Simulation summary

r²SCAN gives Au7Mn in I4/mmm an average atomic basin volume of manganese from Bader analysis of 11.0 Å³ and an average atomic basin volume of gold from Bader analysis of 18.2 Å³. r2SCAN+rVV10 predicts that C11H9N5OS in P-1 has an average atomic basin volume of carbon from Bader analysis of 9.6 Å³, an average atomic basin volume of hydrogen from Bader analysis of 5.7 Å³, an average atomic basin volume of oxygen from Bader analysis of 14.2 Å³, an average atomic basin volume of nitrogen from Bader analysis of 13.7 Å³ and an average atomic basin volume of sulfur from Bader analysis of 33.2 Å³.